First-principles data

When the aqueous oxidation of the Si-Sb bond of SiH2(OH)-SbH2 (a cluster model of antimony-doped silicon) by peracetic acid (3 more waters included explicitly, 1 mol dm⁻³ etchant, oxidation proceeds stepwise) is calculated with PBE0-D3(BJ)/SMD//B3LYP-D4 (remark: this method missed its lab check; the change with temperature is unreliable; B3LYP-D4 and ωB97M-V disagree, so the saddle may be misplaced), the log10 of the Eyring rate constant per bond (s⁻¹) at 80 °C and 1 M etchant is 0.9.
We ran LC-ωPBE-D3(BJ)/SMD//B3LYP-D4 on bond-breaking attack by water, assisted by H2NCH2CH2NH2, on the Si–O bond of the low-k SiOCH model cluster Si(CH₃)(OH)₂–OSiH₃ in the aqueous phase (associative pathway, 3 additional explicit waters, etchant concentration 1 mol/L) (remark: this method missed its lab check; the change with temperature is unreliable) and found that its log10 of the Eyring rate constant per bond (s⁻¹) at 80 °C and 1 M etchant is 2.0.
We ran r2SCAN-D4/SMD//B3LYP-D4 on the splitting of the silicon model compound Si(SiH₃)₂F-SiH₃ at the Si-Si bond by HF in water (associative pathway, 3 additional explicit waters, etchant concentration 1 mol/L) (remark: this method missed its lab check; the change with temperature is unreliable; the vibrations don't confirm a saddle) and found that its log10 of the Eyring rate constant per bond (s⁻¹) at 80 °C and 1 M etchant is -1.7.
We ran ωB97M-V/C-PCM//B3LYP-D4 on breaking of the Si–O bond in the SiO₂ model compound Si(OSiH₃)(OH)₂-OSiH₃ by the HO₂⁻ ion (its O–O bond remaining unbroken) under aqueous conditions (associative pathway, 3 additional explicit waters, etchant concentration 1 mol/L) (remark: this method missed its lab check; the change with temperature is unreliable) and found that its log10 of the Eyring rate constant per bond (s⁻¹) at 80 °C and 1 M etchant is 3.8.
We ran LC-ωPBE-D3(BJ)/SMD//B3LYP-D4 on the aqueous cleavage of the Si-Si bond of Si(GeH3)(SiH3)(OH)-SiH3 (a cluster model of SiGe) by HF (3 further explicit waters, etchant at 1 mol/L, associative path) (remark: this method missed its lab check; the change with temperature is unreliable) and found that its log10 of the Eyring rate constant per bond (s⁻¹) at 80 °C and 1 M etchant is -4.5.
We ran ωB97M-V/C-PCM//B3LYP-D4 on the breaking of the In-As bond in a cluster model of InAs, In(OH)₂(H₂O)-AsH₂, on reaction with OH⁻ in the aqueous phase (1 M etchant, +3 explicit H2O, hydrolytic cleavage) (remark: this method missed its lab check; the change with temperature is unreliable; the metal has fewer neighbors than in many solids, so may react far more easily than its film; the metal may hold too few waters; ωB97M-V's barriers on metals are below measured ones) and found that its log10 of the Eyring rate constant per bond (s⁻¹) at 80 °C and 1 M etchant is -3.5.
When the aqueous cleavage of the Al-O bond of Al(OH)2(H2O)-OSi(OH)3 (a cluster model of a silicate of Al) by NH2OH (by its O) (pathway with the entering group first bound to the metal, at 1 M etchant with 3 more explicit waters) is calculated with ωB97M-V/C-PCM//B3LYP-D4 (remark: this method missed its lab check; the change with temperature is unreliable; the metal has fewer neighbors than in many solids, so may react far more easily than its film; the metal may hold too few waters; ωB97M-V's barriers on metals are below measured ones; forms with a further bridge, which can be much lower, were left out), the log10 of the Eyring rate constant per bond (s⁻¹) at 80 °C and 1 M etchant is 3.5.
When the aqueous cleavage of the Si-Si bond of SiH(SiH3)2-SiH3 (a cluster model of silicon) by HF (3 further explicit waters, etchant at 1 mol/L, direct path with no adduct) is calculated with LC-ωPBE-D3(BJ)/SMD//B3LYP-D4 (remark: this method missed its lab check; the change with temperature is unreliable), the log10 of the Eyring rate constant per bond (s⁻¹) at 80 °C and 1 M etchant is -7.9.
When the acid hydrolysis of the Si-O bond in the silicon oxynitride cluster model Si(OSiH₃)₂(NH₂)-OSiH₃ by aqueous H₃O⁺ (associative pathway, 3 additional explicit waters, etchant concentration 1 mol/L) is calculated with r2SCAN-D4/SMD//B3LYP-D4 (remark: this method missed its lab check; the change with temperature is unreliable), the log10 of the Eyring rate constant per bond (s⁻¹) at 80 °C and 1 M etchant is 7.2 and the log10 of the Eyring rate constant per bond (s⁻¹) at 160 °C and 1 M etchant is 6.3.
When the aqueous cleavage of the Ge-Ge bond of GeH3-GeH3 (a cluster model of germanium) by OH⁻ (direct mechanism with no adduct intermediate, 3 additional explicit waters, etchant concentration 1 mol/L) is calculated with PBE0-D3(BJ)/SMD//B3LYP-D4 (remark: this method missed its lab check; the change with temperature is unreliable; ωB97M-V's barriers for Ge and SiGe are far above those from measured etch rates), the log10 of the Eyring rate constant per bond (s⁻¹) at 80 °C and 1 M etchant is -3.5.
When the aqueous-phase reaction of HO₂⁻ with the silicon cluster model Si(SiH₃)₂(OH)-SiH₃ that breaks the Si–Si bond but not the O–O bond (associative pathway, 3 additional explicit waters, etchant concentration 1 mol/L) is calculated with LC-ωPBE-D3(BJ)/SMD//B3LYP-D4 (remark: this method missed its lab check; the change with temperature is unreliable), the log10 of the Eyring rate constant per bond (s⁻¹) at 80 °C and 1 M etchant is 2.5.
We ran r2SCAN-D4/SMD//B3LYP-D4 on the aqueous reaction of H₂O₂ with GeH(GeH₃)(OH)-GeH₃ (a model cluster for germanium) that oxidizes the Ge–Ge bond (3 more waters included explicitly, 1 mol dm⁻³ etchant, oxidation proceeds stepwise) (remark: this method missed its lab check; the change with temperature is unreliable; ωB97M-V's barriers for Ge and SiGe are far above those from measured etch rates) and found that its log10 of the Eyring rate constant per bond (s⁻¹) at 80 °C and 1 M etchant is -4.6.
We ran r2SCAN-D4/SMD//B3LYP-D4 on Si–C bond cleavage by aqueous F⁻ in the low-k organosilicate cluster model Si(OSiH₃)(OH)₂-CH₃ (associative pathway, 3 additional explicit waters, etchant concentration 1 mol/L) (remark: this method missed its lab check; the change with temperature is unreliable) and found that its log10 of the Eyring rate constant per bond (s⁻¹) at 80 °C and 1 M etchant is -11.2.
When hydrolytic Ge–Ge scission of Ge(SiH₃)₂(OH)-GeH₃, a cluster model for SiGe, in water (associative reaction in pure water with 3 more waters included explicitly) is calculated with ωB97M-V/C-PCM//B3LYP-D4 (remark: this method missed its lab check; the change with temperature is unreliable; ωB97M-V's barriers for Ge and SiGe are far above those from measured etch rates), the log10 of the pseudo-first-order Eyring rate constant per bond in s⁻¹ at 80 °C in pure water is -11.2 and the log10 of the pseudo-first-order Eyring rate constant per bond in s⁻¹ at 160 °C in pure water is -8.3.
When F⁻-mediated Si–N bond scission in aqueous solution at a SiF-NH vertex of the Si₄(NH)₆ cage (silicon nitride cluster model, H on the other vertices) (associative pathway, 3 additional explicit waters, etchant concentration 1 mol/L) is calculated with PBE0-D3(BJ)/SMD//B3LYP-D4 (remark: this method missed its lab check; the change with temperature is unreliable; ωB97M-V's Si-N barriers are far below those from measured etch rates), the log10 of the Eyring rate constant per bond (s⁻¹) at 80 °C and 1 M etchant is 2.4.
We ran LC-ωPBE-D3(BJ)/SMD//B3LYP-D4 on the Si-O bond-breaking step for hydridosilsesquioxane (cluster model SiH(OSiH₃)₂-OSiH₃) reacting with F⁻ in water (associative pathway, 3 additional explicit waters, etchant concentration 1 mol/L) (remark: this method missed its lab check; the change with temperature is unreliable) and found that its log10 of the Eyring rate constant per bond (s⁻¹) at 80 °C and 1 M etchant is -0.4.
When the Ta-O hydrolysis step in acidic wet etching of Ta₂O₅ (modeled by the TaO(OH)₂-OTaO(OH)₂ cluster) with aqueous H₃O⁺ (1 M etchant, +6 explicit H2O, hydrolytic cleavage) is calculated with ωB97M-V/C-PCM//B3LYP-D4 (remark: this method missed its lab check; the change with temperature is unreliable; the metal has fewer neighbors than in many solids, so may react far more easily than its film; the metal may hold too few waters; ωB97M-V's barriers on metals are below measured ones; forms with a further bridge, which can be much lower, were left out), the log10 of the Eyring rate constant per bond (s⁻¹) at 80 °C and 1 M etchant is -6.7 and the log10 of the Eyring rate constant per bond (s⁻¹) at 160 °C and 1 M etchant is -3.3.
We ran ωB97M-V/C-PCM//B3LYP-D4 on the cleavage of the Ge–Ge bond in the Ge cluster model GeH₂(GeH₃)-GeH₃ by aqueous H₂F₃⁻ (direct mechanism with no adduct intermediate, 3 additional explicit waters, etchant concentration 1 mol/L) (remark: this method missed its lab check; the change with temperature is unreliable; ωB97M-V's barriers for Ge and SiGe are far above those from measured etch rates) and found that its log10 of the Eyring rate constant per bond (s⁻¹) at 80 °C and 1 M etchant is -13.3.
When the aqueous reaction Si(OH)F₂-NHSiH₃ + HF₂⁻ (Si–N scission, SiN_x cluster model) (associative pathway, 3 additional explicit waters, etchant concentration 1 mol/L) is calculated with r2SCAN-D4/SMD//B3LYP-D4 (remark: this method missed its lab check; the change with temperature is unreliable; ωB97M-V's Si-N barriers are far below those from measured etch rates), the log10 of the Eyring rate constant per bond (s⁻¹) at 80 °C and 1 M etchant is 9.1.
When HCl-mediated Si–O bond scission in the SiO₂ model cluster Si(OSiH₃)F₂-OSiH₃ in water (explicit solvation by 3 extra waters, 1 molar etchant in preassociated form, associative channel) is calculated with r2SCAN-D4/SMD//B3LYP-D4 (remark: this method missed its lab check; the change with temperature is unreliable), the per-bond log10 TST rate (rate in s⁻¹) for 1 M preassociated etchant at T = 80 °C is -3.3.
When the aqueous cleavage of the Sn-O bond of Sn(OH)3-OZn(OH)(H2O)2 (a cluster model of an oxide of In, Ga, Zn or Sn, such as IGZO or ITO) by HF with H3O⁺ (microsolvated by 3 additional H2O, c(preassociated etchant) = 1 mol/L, entering ligand first adds to the metal center) is calculated with ωB97M-V/C-PCM//B3LYP-D4 (remark: this method missed its lab check; the change with temperature is unreliable; the metal has fewer neighbors than in many solids, so may react far more easily than its film; the metal may hold too few waters; ωB97M-V's barriers on metals are below measured ones; forms with a further bridge, which can be much lower, were left out), the per-bond log10 TST rate (rate in s⁻¹) for 1 M preassociated etchant at T = 80 °C is 5.8.
We ran PBE0-D3(BJ)/SMD//B3LYP-D4 on the Si-O bond-breaking step in wet etching of Ga silicate by aqueous H₃PO₄ (cluster model Si(OH)₃-OGa(OH)₂(H₂O)) (associative pathway, 3 additional explicit waters, etchant concentration 1 mol/L) (remark: this method missed its lab check; the change with temperature is unreliable; the metal has fewer neighbors than in many solids, so may react far more easily than its film; the metal may hold too few waters; forms with a further bridge, which can be much lower, were left out) and found that its log10 of the Eyring rate constant per bond (s⁻¹) at 80 °C and 1 M etchant is 3.9 and its log10 of the Eyring rate constant per bond (s⁻¹) at 160 °C and 1 M etchant is 3.9.
When the aqueous cleavage of the Si-H bond of Si-H at a corner of a ten-atom cage cut from silicon and capped with H, as on a (111) face (a cluster model of silicon) by HF (direct mechanism with no adduct intermediate, 3 additional explicit waters, etchant concentration 1 mol/L) is calculated with PBE0-D3(BJ)/SMD//B3LYP-D4 (remark: this method missed its lab check; the change with temperature is unreliable), the log10 of the Eyring rate constant per bond (s⁻¹) at 80 °C and 1 M etchant is -6.1.
We ran PBE0-D3(BJ)/SMD//B3LYP-D4 on the cleavage of the Ge–Ge bond in the Ge cluster model GeH₂(OH)-GeH₃ by aqueous HF₂⁻ (direct mechanism with no adduct intermediate, 3 additional explicit waters, etchant concentration 1 mol/L) (remark: this method missed its lab check; the change with temperature is unreliable; the vibrations don't confirm a saddle; ωB97M-V's barriers for Ge and SiGe are far above those from measured etch rates) and found that its log10 of the Eyring rate constant per bond (s⁻¹) at 80 °C and 1 M etchant is -7.7.
We ran r2SCAN-D4/SMD//B3LYP-D4 on the aqueous cleavage of the Si-C bond of Si(OH)2-CH2 in the ring Si(OH)2CH2(SiH2CH2)2 (a cluster model of SiC or SiCO) by F⁻ (associative pathway, 3 additional explicit waters, etchant concentration 1 mol/L) (remark: this method missed its lab check; the change with temperature is unreliable) and found that its log10 of the Eyring rate constant per bond (s⁻¹) at 80 °C and 1 M etchant is -9.1.
We ran DLPNO-CCSD(T)/CBS//B3LYP-D4 plus ωB97M-V/SMD solvation on the aqueous-phase reaction of HF₂⁻ with SiH₂(OH)-SiH₂SiH₃ (Si cluster model) that breaks the Si-Si bond (associative pathway, 3 additional explicit waters, etchant concentration 1 mol/L) (remark: this method missed its lab check; the change with temperature is unreliable) and found that its log10 of the Eyring rate constant per bond (s⁻¹) at 80 °C and 1 M etchant is 2.1.
When the reaction of OH⁻(aq) with the low-k SiOCH model cluster Si(CH₃)₂F-OSiH₃ that cleaves the Si–O bond (associative pathway, 3 additional explicit waters, etchant concentration 1 mol/L) is calculated with r2SCAN-D4/SMD//B3LYP-D4 (remark: this method missed its lab check; the change with temperature is unreliable), the log10 of the Eyring rate constant per bond (s⁻¹) at 80 °C and 1 M etchant is 4.4.
When NH₃-mediated Si–O bond scission in the SiO₂ model cluster Si(OH)₃-OSi(OH)₃ in water (associative pathway, 3 additional explicit waters, etchant concentration 1 mol/L) is calculated with ωB97M-V/C-PCM//B3LYP-D4 (remark: this method missed its lab check; the change with temperature is unreliable), the log10 of the Eyring rate constant per bond (s⁻¹) at 80 °C and 1 M etchant is -3.9.
When the aqueous cleavage of the Hf-O bond of Hf(OH)3-OZr(OH)3 (a cluster model of doped or mixed HfO2) by H3PO4 (pathway with the entering group first bound to the metal, at 1 M etchant with 3 more explicit waters) is calculated with ωB97M-V/C-PCM//B3LYP-D4 (remark: this method missed its lab check; the change with temperature is unreliable; rough, as its top isn't a saddle; B3LYP-D4 and ωB97M-V disagree, so the saddle may be misplaced; the metal has fewer neighbors than in many solids, so may react far more easily than its film; the metal may hold too few waters; ωB97M-V's barriers on metals are below measured ones; forms with a further bridge, which can be much lower, were left out), the log10 of the Eyring rate constant per bond (s⁻¹) at 80 °C and 1 M etchant is -7.1 and the log10 of the Eyring rate constant per bond (s⁻¹) at 160 °C and 1 M etchant is -3.8.
When the aqueous cleavage of the Si-O bond of Si(CH3)(OCH3)(CH2OC(O)(C(CH3)(=CH2)))-OCH3 by acid hydrolysis with H3O⁺ (associative pathway, 3 additional explicit waters, etchant concentration 1 mol/L) is calculated with ωB97M-V/C-PCM//B3LYP-D4 (remark: this method missed its lab check; the change with temperature is unreliable; probably too high, as the hydronium must stay beside the bond), the log10 of the Eyring rate constant per bond (s⁻¹) at 80 °C and 1 M etchant is 0.6 and the log10 of the Eyring rate constant per bond (s⁻¹) at 160 °C and 1 M etchant is 1.0.
When the breaking of the Sc-N bond in a cluster model of ScN, Sc(OH)₂(H₂O)-NHSc(OH)₂(H₂O), by HF with H₃O⁺ participation in the aqueous phase (microsolvated by 3 additional H2O, c(preassociated etchant) = 1 mol/L, entering ligand first adds to the metal center) is calculated with PBE0-D3(BJ)/SMD//B3LYP-D4 (remark: this method missed its lab check; the change with temperature is unreliable; rough, as its top isn't a saddle; the metal has fewer neighbors than in many solids, so may react far more easily than its film; the metal may hold too few waters; ωB97M-V's barriers on metals are below measured ones; forms with a further bridge, which can be much lower, were left out), the per-bond log10 TST rate (rate in s⁻¹) for 1 M preassociated etchant at T = 80 °C is 3.5.
We ran r2SCAN-D4/SMD//B3LYP-D4 on the breaking of the Ge-Te bond in a cluster model of GeTe, GeH₂(OH)-TeGeH₃, on reaction with OH⁻ in the aqueous phase (direct mechanism with no adduct intermediate, 3 additional explicit waters, etchant concentration 1 mol/L) (remark: this method missed its lab check; the change with temperature is unreliable) and found that its log10 of the Eyring rate constant per bond (s⁻¹) at 80 °C and 1 M etchant is 5.0.